DFT results

clean surface of InGaZnO₄ in the amorphous phase, C atom (bonded to F and 2 C, and to Ga of the surface) of intact adsorbed hexafluorobutadiene, θ = 0.86 nm⁻² by HSE06 ΔSCF on r2SCAN+rVV10 geometries (remark: not checked against measurements; one small patch, and a learned potential made the glass; a bond of the surface opens) → core-level C 1s binding-energy shift (relative to C bonded to 2 C and F in gaseous C4F6) -2.08 eV
bare monoclinic HfO2(-111), ligand transfer O* + SOCl2 → O-SOCl* + Cl*, which hands Cl to a top Hf atom (originally bonded to 6 O), 1.31 nm² cell by r2SCAN+rVV10 (remark: the saddle covers only a later part of the step) → Cl-Hf separation at the saddle point (bond formed in the reaction) 2.55 Å, S-O separation at the saddle point (bond formed in the reaction) 1.65 Å, S-Cl separation at the saddle point (bond broken in the reaction) 2.59 Å, lower bound for the TS imaginary mode (magnitude) 133 cm⁻¹
amorphous Ta2O5 with 4.7 OH per nm², tricarbonyl(trimethylenemethane)ruthenium adsorbed on a full inhibitor layer of butanethiol (bound by BuSH + OH* → C4H9S* + H2O; 3.1 per nm²), less one molecule per cell,, 1.27 nm² cell by transition-state theory on rev-vdW-DF2//r2SCAN+rVV10 (remark: not checked against measurements; one patch of a glass that a learned potential made; the slab has a lower form; with estimated vibrations) → Arrhenius activation energy Ea,des for desorption of the intact molecule, T = 250 °C 0.78 eV, log10 of the molecular desorption rate constant in s⁻¹ at 150 °C 8.2, log10 of the molecular desorption rate constant in s⁻¹ at 250 °C 10.0, log10 of the molecular desorption rate constant in s⁻¹ at 350 °C 11.2
AlH(CH₃)₂* → AlH(CH₃)* + CH₃* on Al-terminated RuAl(100) by optB88-vdW//rev-vdW-DF2 (remark: the same calculation in rev-vdW-DF2 missed its lab check; the saddle has no imaginary mode on a rigid slab) → ETS − EIS, with the adsorbed reactant as initial state 0.65 eV, ETS − E(gas-phase reactant) -1.32 eV
bulk Rh (space group Fm-3m), etch reaction Rh(s) + 3 HCOOH(g) → Rh(HCOO)3(g) + 1.5 H2(g) by r2SCAN+rVV10 → overall reaction energy per atom removed 2.11 eV
adsorbed WCl₅ on alpha-cristobalite SiO₂(101), 4.9 single SiOH/nm², molecular adsorption, coverage 0.61 nm⁻² by RPBE-D3//r2SCAN+rVV10 (remark: the same calculation in r2SCAN+rVV10 missed its lab check) → adsorption energy, negative when adsorption is favourable -0.82 eV
elementary step CH₃NC(CH₂)NCH₃* → CH₃NCNCH₃* + CH₂* over the Si termination of CoSi₂(111) covered by an additional 16.1 Si atoms per nm², surface cell area 1.12 nm² by harmonic transition-state theory on optB88-vdW//rev-vdW-DF2 (remark: the same calculation in rev-vdW-DF2 missed its lab check on clean surfaces' barriers; the barrier may be too high, as the path starts above the reactants' lowest state; the surface itself rearranges) → log10(kf/s⁻¹) at 200 °C -5.4, log10(kf/s⁻¹) at 300 °C -2.0, log10(kf/s⁻¹) at 400 °C 0.4, log10 of the reverse rate constant in s⁻¹ at 300 °C, per site at unit coverages 6.3
Ba-doped tetragonal (P42/nmc) ZrO₂ with Ba on 3.12% of cation sites and compensating vacancies on 1.56% of O sites, coherent with the (001) plane of the polar phase at +1% biaxial strain, in its own most stable orientation, one SQS supercell (Zr₃₁BaO₆₃) by r²SCAN (remark: not checked against measurements; the tetragonal cell is distorted, and is tetragonal only on average) → calculated bandgap (counting any defect levels) 4.42 eV
Y + Nb system (two neutral atoms in free space), lowest-lying state found, measured from the free-atom dissociation limit by scalar-relativistic r2SCAN (remark: not checked against measurements; the basis may hold a barely bound electron too tightly) → E_int at R = 0.35 Å 6590.3 eV
H/Ge(110) (H-capped everywhere but the reacting site), band of the Ge-H stretch of GeH bonded to two Ge (one mode per cell) at the reacting site after the step GeH3* → GeH* + H2(g) (at two bonded surface atoms (Ge-GeH3 and Ge-H)), cell area 1.4 nm² by r2SCAN+rVV10 (remark: the product may have lower forms) → vibrational frequency in the harmonic approximation 1912 cm⁻¹, 0→1 transition wavenumber (Morse oscillator estimate) 1834 cm⁻¹, ν̃_harm with H replaced by ²H 1361 cm⁻¹
interstitial Sb in p-OSG (SiCOH), CH3/Si = 2/3, charge: 0, configurational average over supercells by PBEsol on r2SCAN geometries (remark: not checked against measurements; the glass is a bond-switching model; charge or spin leaves the guest in some cells; a saddle is unconfirmed) → migration energy barrier to a distance of 10 Å, referenced to the lowest site 2.30 eV
product complex for the gas-phase ligand-exchange reaction MoOF₄ + SiH(CH₃)₃ → MoH(O)F₃ + SiF(CH₃)₃, multiplicity = 1 by ωB97X-D3(BJ) → molybdenum–fluorine distance for the bond that the reaction cleaves 2.47 Å, Mayer bond order of the Mo–F bond broken in the reaction 0.15, silicon–hydrogen distance for the bond that the reaction cleaves 3.72 Å, Mayer bond order of the Si–H bond broken in the reaction 0.00, Mo–H distance (bond formed in the reaction) 1.69 Å, Mo–H Mayer BO (bond made in the reaction) 0.92
SiON wet-etch step in which HF₂⁻ cleaves the Si-O bond of the model cluster Si(NHSiH₃)₂(OH)-OSiH₃ in water, 3 additional explicit water molecules, 1 M etchant, associative mechanism by LC-ωPBE-D3(BJ)/SMD//B3LYP-D4 (remark: this method missed its lab check; the change with temperature is unreliable) → lg(k/s⁻¹) per bond from Eyring theory at 80 °C and c(etchant) = 1 mol/L 2.7
bare Ru(0001), trihydrido(trimethylamine)aluminium adsorbed, 1.01 nm² cell by optB88-vdW//r2SCAN+rVV10 (remark: not checked against measurements) → energy change on adsorption of the intact molecule (negative if bound) -3.89 eV
dissociation of adsorbed MoO(NH₃)Cl into adsorbed MoO(NH₃) and Cl on Mo/N-terminated β-Mo₂N(001) by RPBE//rev-vdW-DF2 → ETS − EIS, with the adsorbed reactant as initial state 0.71 eV
dissociation of adsorbed CH₃O into adsorbed CH₃ and an adsorbed O atom on Al-terminated γ-TiAl(110) by harmonic transition-state theory on r2SCAN+rVV10//rev-vdW-DF2 (remark: the same calculation in rev-vdW-DF2 missed its lab check on barriers; the energy of spin polarization is rev-vdW-DF2's; the program warned about an electronic state; a lower minimum than the products' lies just after the saddle; the slab's lower magnetic state isn't used) → log10 of the reverse rate constant in s⁻¹ at 300 °C, per site at unit coverages -8.7
β-Si₃N₄(0001) (6.0 NH₂/nm², 6.0 NH/nm²) after uptake of 2.7 HF/nm², 1.50 nm² surface cell by r2SCAN+rVV10 → mean Bader charge of added H bonded to 1 N 0.40 e, d(H-N), mean for added H bonded to 1 N 1.019 Å
amorphous multicomponent oxide with In, Ga and Zn cations in a mole ratio of 1:3:2, Zn atom (bonded to 5 O; to 4 O without the defect; 3.79 Å from the defect) at an O vacancy (charge +2; the missing O was bonded to 1 In, 1 Ga and 1 Zn; nearest metals Zn at 1.7 Å, Ga at 2.0 Å, In at 2.3 Å, Ga at 2.6 Å and Ga at 2.8 Å) by LAK on r2SCAN geometries (remark: such values missed their lab check; a learned potential made the glass) → zinc-67 quadrupolar coupling C_Q 22.1 MHz
shorted PbZr₀.₅Ti₀.₅O₃-based FeCAP (P4mm phase, (001) orientation) with Ag(001) electrodes, 17 cation planes thick, ending in (Zr,Ti)O2, ordered alloy, fcc Ag strained to fit the film, abrupt single-domain model by TASK on r2SCAN+rVV10 geometries (remark: not checked against measurements; sensitive to the k-mesh; a band edge is near the Fermi level in r2SCAN+rVV10, so carriers may spill into the film) → out-of-plane electric field in the film (negative when opposite to the polarization) -5.3 MV/cm
gaseous IrMe(CO)2, name: dicarbonyl(methyl)iridium by ωB97M-V//ωB97X-D3(BJ) → contribution of iridium 5d atomic orbitals to the molecular orbital holding the excess electron in the relaxed anion 30 %, contribution of carbon 2p atomic orbitals to the molecular orbital holding the excess electron in the relaxed anion 24 %, contribution of carbon 2s atomic orbitals to the molecular orbital holding the excess electron in the relaxed anion 14 %, contribution of iridium 6s atomic orbitals to the molecular orbital holding the excess electron in the relaxed anion 9 %, contribution of oxygen 2p atomic orbitals to the molecular orbital holding the excess electron in the relaxed anion 8 %, proportion of the additional electron's orbital in the relaxed negative ion not described by the free atoms' occupied shells 13 %
electron-induced dipolar dissociation of gaseous HfOBr into Br⁻ and HfO⁺ by r2SCAN-D4//ωB97X-D3(BJ) (remark: not checked against measurements) → 0 K thermochemical threshold energy 8.39 eV
pseudomorphic Ta film on Ti(0001) by RPBE (remark: the same calculation in r2SCAN+rVV10 missed its lab check on wetting; the slab's magnetism may be an artefact) → incremental formation energy per atom of layer 1 vs. unstrained bulk metal (negative values indicate wetting) 0.36 eV, per-atom energy of added monolayer 2 with the unstrained bulk metal as zero 0.06 eV, per-atom energy of added monolayer 3 with the unstrained bulk metal as zero 0.10 eV, Δγ = (EML/sub − E_sub − N E_bulk)/A 0.76 J/m², first-layer binding energy per atom with respect to isolated gas-phase atoms (positive if bound) 7.11 eV, energy per atom to bury the first monolayer beneath the top substrate layer -0.18 eV
GaP, arsenic diffusing interstitially, path: the lowest for long-range travel, charge -1 by r²SCAN (remark: a rival form or path lies close; not checked against measurements) → lowest principal value of the migration dipole tensor, P_saddle − ⟨P_ground⟩ with the ground state averaged over its orientations (positive when it dilates the lattice) -10.0 eV, intermediate principal component of the activation elastic dipole, saddle point minus orientation-averaged ground state (positive if it expands the crystal) 4.4 eV, largest principal value of the saddle-point elastic dipole tensor relative to the orientationally averaged ground-state dipole tensor (positive for lattice expansion) 4.5 eV
gaseous Ir(CO)(PF3), name: carbonyl(trifluorophosphine)iridium by PBE0-D3(BJ)//ωB97X-D3(BJ) (remark: not checked against measurements; includes a large, rough spin-orbit shift) → IP_ad 8.07 eV, electron affinity at the fixed neutral geometry 1.27 eV
polar orthorhombic (Pca21) ZrO2 with Ce on 6.25% of the cation sites, clamped to the polar phase's (001) plane at -2% biaxial strain, in its own lowest orientation, one quasi-random Zr30Ce2O64 cell by PBEsol (remark: not checked against measurements) → short lattice constant of the pseudocubic cell 4.976 Å, intermediate-length cell edge in the pseudocubic setting 5.168 Å, longest edge of the pseudocubic cell 5.295 Å
aqueous conversion of [Sc(H2O)7]³⁺ (capped octahedral, singlet) to [Sc(H2O)6]³⁺ (octahedral, singlet), equation balanced using liquid H2O by ωB97M-V/SMD//B3LYP-D4 with no outer waters (remark: not checked against measurements) → standard Gibbs free energy change at 25 °C -2.6 kJ/mol
GaN, Cu_Ga, charge 0, spin 1, about Cs symmetry, nucleus: Ga with 4 N at 1.91 to 1.95 Å, 3.22 Å from the atom with the most spin, mean of 2 alike by PBEsol on HSE06 geometries (remark: the isotropic part lacks core polarization) → gallium-69 contact hyperfine constant -9.62 MHz, ⁶⁹Ga anisotropic hyperfine parameter b (A∥ = a + 2b) 0.61 MHz
gaseous NEtMe, name: ethylmethylaminyl radical by r2SCAN-D4//ωB97X-D3(BJ) (remark: not checked against measurements) → VIE 9.18 eV, adiabatic ionisation potential (AIP) for forming the rearranged cation 5.37 eV, electron affinity at the fixed neutral geometry 0.28 eV, negative-ion vertical detachment energy 0.55 eV
adsorbed AlCl on Ir(111) by rev-vdW-DF2 → ΔE_ZPE upon adsorption 0.05 eV, net QTAIM charge on the adsorbate 1.27 e, change in work function due to adsorption of one adsorbate per 1.03 nm² 0.18 eV, highest harmonic vibrational frequency of the adsorbate 587 cm⁻¹
reactant complex of the gas-phase ligand exchange Ni(CH2CHCH2)Cp + AlH3 → NiH(CH2CHCH2) + AlH2Cp, multiplicity = 1 by r2SCAN-D4//ωB97X-D3(BJ) (remark: not checked against measurements) → enthalpy relative to the separated reactants at 298 K -47.1 kJ/mol
amorphous form of Ga₂O₃, Ga atom (with a share of the trapped electrons; neighbours O at 1.94, 1.96, 2.00 and 2.28 Å; nearest metal Ga at 2.54 Å; 1.53 Å from the defect) at an O vacancy (charge 0; the missing O was bonded to 3 Ga; nearest metals Ga at 1.5 Å, Ga at 1.7 Å, Ga at 2.0 Å, Ga at 2.8 Å and Ga at 3.1 Å) by HSE06 on r2SCAN geometries (remark: such values missed their lab check; a learned potential made the glass) → ⁷¹Ga quadrupole coupling C_Q (eQV_zz/h) -25.1 MHz, η (EFG) 0.26
Rh₂Ga₉ (space group P2₁/c), DFT-r2SCAN optimised structure, b0 < a0 < c0 by PBEsol → ρ·λ (constant-MFP model, with ρ taken as 3/Tr σ) 25.1 ×10⁻¹⁶ Ω m²